Calculated properties

amorphous In-Ga mixed oxide with a molar In-to-Ga ratio of 1:2, O vacancy holding one H (charge 0; as H on metal; the missing O was bonded to 1 In and 2 Ga; nearest metals Ga at 1.6 Å, Ga at 1.7 Å, In at 2.9 Å, Ga at 3.1 Å and Ga at 3.2 Å) by DFT-HSE06 (remark: not checked against measurements; a learned potential made the glass) => energy relative to the average of the two neighboring charge states (positive if this form is never stable) 1.17 eV
TS1 for In–N cleavage by H3PO4 in the InN cluster model In(OH)2(H2O)-NHIn(OH)2(H2O) in aqueous solution, 3 further explicit waters, etchant at 1 mol/L, a path on which the metal first binds the new group; at this point: In-O forms by B3LYP-D4/C-PCM => length of the In–N bond to the leaving group 2.147 angstrom, imaginary frequency (absolute value) 54 cm-1, incipient In–O bond length 3.211 angstrom, forming bond–leaving group bond angle 64 °
bare C54-TiSi2(001), surface Si atom (bonded to 3 Si and 4 Ti, and to Ru of the adsorbate; 0.7 Å below the adsorbate-free surface's top heavy atom) beside intact adsorbed RuO4, coverage 0.64 per nm² by r2SCAN+rVV10 (remark: the thin slab distorts; the surface is metastable, as it has a lower form; partly dissociated, with a bond stretched by over 18%; at best metastable, as a reacted form is lower; a bond of the surface opens) => smallest bonded Si–Si distance 2.25 angstrom, longest Si–Si bond 2.60 angstrom, min. Si-Ti bond distance 2.53 angstrom, longest Si–Ti bond length 2.91 angstrom, r(Si_surf–Ru_ads) 2.25 angstrom
orthorhombic Ni1 S5 Ta2 (No. 63), r2SCAN-relaxed structure, a < b < c by PBEsol + Boltzmann transport with a constant relaxation time (remark: the same calculation in r2SCAN missed its lab check on Hall coefficients for a constant mean free path; without dispersion, so weakly bound layers or chains may lie too far apart; it has a gap, or nearly one, in some functional, so may be no metal; the mean Hall coefficient's sign depends on the scattering that is assumed; so anisotropic that a polycrystal's value can lie far from the mean; numerically unsure, as it hardly conducts in one direction) => ordinary low-field Hall coefficient RH for B ∥ a at 295 K (negative for electrons) 31.4 ×10⁻¹⁰ m³/C, ordinary RH (B ∥ b, B → 0, 295 K) 142 ×10⁻¹⁰ m³/C, low-field ordinary Hall coefficient RH at 295 K for B ∥ c -90.7 ×10⁻¹⁰ m³/C, orientationally averaged weak-field ordinary Hall coefficient at 295 K 27.5 ×10⁻¹⁰ m³/C
the reaction SiH* → H* + Si* on Si-terminated tetragonal WSi2(112) by rev-vdW-DF2 (remark: not checked against measurements) => reaction energy with each species adsorbed separately -0.42 eV
amorphous In-Zn mixed oxide with a molar In-to-Zn ratio of 2:1, O atom (bonded to 3 In and 1 Zn at 2.06 to 2.17 Å), melt-quench model no. 1, without defects by LAK on r2SCAN geometries (remark: such values missed their lab check; a learned potential made the glass) => ¹⁷O NMR quadrupolar coupling parameter C_Q 0.82 MHz
cubic Al2 Y1 (No. 227), no deviation from stoichiometry by PBEsol + transition-state theory with r2SCAN vibrations (remark: the same calculation in r2SCAN missed its lab check on diffusion in compounds; a lower path may exist) => Arrhenius activation energy of the mass-transport diffusion coefficient of complete formula units (not a tracer coefficient) at 300 °C 2.57 eV, log10[Df.u. (cm² s⁻¹)] for net mass transport of complete formula units, not tracer diffusion, at 100 °C -36.3, log10[Df.u. (cm² s⁻¹)] for net mass transport of complete formula units, not tracer diffusion, at 300 °C -24.2, log10[Df.u. (cm² s⁻¹)] for net mass transport of complete formula units, not tracer diffusion, at 400 °C -20.8
Cl-terminated Si(001)-(2×1) under −3.0% in-plane strain, reaction Sn (second layer) + Si (top layer) → Sn (top layer) + Si (second layer) (direct exchange between the top two layers; the two bonded atoms swap places directly, with no adatom or vacancy to help), surface supercell of 2.22 nm² by transition-state theory on RPBE//r2SCAN+rVV10 (remark: not checked against measurements) => log10 of the rate constant in s⁻¹ at 400 °C -3.0, log10 of the rate constant in s⁻¹ at 600 °C 0.8, log10 of the rate constant in s⁻¹ at 800 °C 3.2, log10 of the rate constant in s⁻¹ at 1000 °C 4.9